Simulation summary

Within HSEsol, N on O's site next to N on O's site in wurtzite ZnO [P63mc] (in its lowest form at each charge) (remark: not checked against measurements) is found to have a (+2/-1) CTL above the VBM of 1.74 eV, a dε(+2/-1)/dP, referenced to the VBM of -25 meV/GPa and a pressure coefficient of E_C − ε(+2/-1) of 39 meV/GPa.
Within r2SCAN, a Ti-on-Al substitution in cubic AlRh [#221] is found to have an Ω_rel (supercell size: 216 sites) of 3.5 Å3, a separation between the defect atom and its nearest Rh neighbour of 2.59 Å and a Q_Bader(Ti), defect atom of 1.54 e.
the electron-induced heterolytic cleavage CF2ClI → CFClI⁺ + F⁻ in the gas phase was studied in ωB97M-V//ωB97X-D3(BJ) (remark: not checked against measurements), where its thermodynamic energy threshold E_thr at 0 K equals 9.36 eV.
a single gas-phase pair of neutral Be and O atoms (pair potential normalized to the Coulomb repulsion of the bare nuclei, lowest electronic state obtained) was studied in scalar-relativistic r2SCAN (remark: not checked against measurements), where its interatomic screening function at 0.05 Å separation equals 0.732, its interatomic screening function at 0.07 Å separation equals 0.659, its interatomic screening function at 0.1 Å separation equals 0.570, its interatomic screening function at 0.125 Å separation equals 0.507, its interatomic screening function at 0.15 Å separation equals 0.451 and its interatomic screening function at 0.2 Å separation equals 0.355.
Within r2SCAN+rVV10//rev-vdW-DF2, Cu(111) with adsorbed CHCHCCHCHO (remark: the same calculation in rev-vdW-DF2 missed its lab check) is found to have a formation energy referenced to gas-phase CH4, H2O and H2 of 7.59 eV.
Within r2SCAN+rVV10, an O atom (bonded to C and Si, and to Al of the surface; O-C 1.45 Å, O-Si 1.74 Å, O-surface Al 2.07 Å) of intact adsorbed Si(OEt)4 on clean NiAl(110) (areal coverage of 1.08 per square nanometer) (remark: partly dissociated, with a bond stretched by over 18%) is found to have a height above the topmost non-hydrogen atom of the adsorbate-free surface of 2.2 Å.
1/2[1-11](110) slip in tetragonal WSi2 [#139] (interplanar spacing at the slip plane 2.34 Å, 3% tensile strain normal to the slip plane, work against the constant normal stress included) was studied in LDA on r2SCAN geometries (remark: not checked against measurements), where its γ_us (normal and lateral relaxation) equals 1801 mJ/m².
N_O-H complex near the a-Al2O3/a-InGaZnO4 interface (at a depth of 2.5 Å in amorphous InGaZnO4 from interface 1) was studied in HSE06 (remark: one site in one model; the glass itself may hold the carrier; the passivant doesn't stay bonded at the defect; includes a wider rearrangement of the stack; this method missed its lab check), where its (+4/0) charge transition level above the a-InGaZnO4 VBM equals 1.63 eV.
Within optB88-vdW//r2SCAN+rVV10, the reaction [C4H7O2]* + Ru(EtCp)2 → EtCp* + [C4H7O2]Ru(EtCp) (Ru(EtCp)2 = bis(ethylcyclopentadienyl)ruthenium) at a full inhibitor layer of butanoic acid (bound by nPrCOOH + OH* → C4H7O2* + H2O; 0.7 per nm²) on methyl-functionalized amorphous SiO2 (model of SiOCH) with 2.8 Si-CH3/nm² and 1.4 OH/nm² (in-plane cell area 1.45 nm²) (remark: not checked against measurements; a higher saddle may lie on the way; from a constrained structure, not a true saddle; one patch of a glass that a learned potential made; the slab may have a lower form) is found to have an energy of the transition state with respect to the separated reactants of 1.99 eV and an E_a from the adsorbed state of 2.90 eV.
An O atom (bonded to 2 Si at 1.63 to 1.65 Å with an angle of 125°; 3.9 Å into the amorphous SiO2 from the electrode's outer plane) in a stack of amorphous HfO2 and amorphous SiO2 between TiN(001) electrodes with 1.7 more O per nm² was studied in r2SCAN ΔSCF (remark: atoms' shifts narrowly missed their lab check; one small model of the interface; the oxide's binding energies are probably too high), where its O 1s CEBE (zero at E_F, scale calibrated to one measured line) equals 532.21 eV.
Within transition-state theory on r2SCAN+rVV10, the reaction Si-O + H2O → Si-OH + H-O of one molecule with one Si-O bond in amorphous SiO2 network averaging 1/6 OH group per Si atom (model stoichiometry Si36O75H6) (at one Si–O–Si linkage of 152°, 1.62 Å breaking bond selected for a low-energy final state, target Si bonded to 4 O, leaving O to 2 Si) (remark: not checked against measurements; the glass is a bond-switching model; no tunnelling or back reaction) is found to have a log10 of the frequency factor in s⁻¹ at 900 °C, zero-point term included of 11.8.
Within harmonic transition-state theory on optB88-vdW//rev-vdW-DF2, Ir(CH2CHCH2)2(CH2CHCH)* → Ir(CH2CHCH2)2* + CH2CHCH* on Ir(111) (remark: the same calculation in rev-vdW-DF2 missed its lab check on barriers) is found to have a log10 k_f(200 °C) in s⁻¹ of 10.6, a log10 k_f(300 °C) in s⁻¹ of 11.2, a log10 k_f(400 °C) in s⁻¹ of 11.7 and a 300 °C reverse rate constant per site at unit coverages, log10(k/s⁻¹) of 5.9.